Calculated properties

| formula | theory | minimum interfacial distance [Å] | interface dipole (ID) [eV] |
|---|---|---|---|
| MgAg(110) [Pm-3m]/Ag2GeS3(100) [Cmc21] junction | r²SCAN+rVV10 | 2.57 | -0.62 |
| P3121 IrGe4(10-11) on F-43m GaN(110) | r²SCAN+rVV10 | 1.89 | -0.01 |